DFT results

- Y4Co4Ga(100) slab (C2/m, No. 12): r2SCAN surface energy 1.00 J/m2
- Hf3CuO(130) slab (Cmcm, No. 63): r2SCAN+rVV10 surface energy 2.05 J/m2
- Ba3BiN(11-20) slab (P63/mmc, No. 194): r2SCAN surface energy 0.57 J/m2
- magnesium ditantalate(010) slab (Pbcn, No. 60): r2SCAN surface energy 1.26 J/m2
- palladium monosilicide(211) slab (P213, No. 198): r2SCAN surface energy 0.50 J/m2
- sperrylite (platinum diarsenide), (100) facet: r2SCAN surface energy 1.23 J/m2
- Mg4CdTl3(103) slab (P4/mmm, No. 123): r2SCAN surface energy 0.50 J/m2
- HfMoN2 (P63/mmc), (10-13) surface: r2SCAN surface energy 0.31 J/m2
- VCuAl2(103) slab (P4/mmm, No. 123): r2SCAN+rVV10 surface energy 1.77 J/m2
- V5GeSi2(103) slab (I4/mcm, No. 140): PBEsol surface energy 2.76 J/m2
- CdAlAsTe(01-18) slab (R3m, No. 160): r2SCAN+rVV10 surface energy 0.53 J/m2
- NaFe2As2(001) slab (I4/mmm, No. 139): r2SCAN surface energy 0.28 J/m2